When Cu5S4 (space group I-42m, tetragonal) is calculated with r2SCAN meta-GGA, the net moment is 0.00 μB/atom.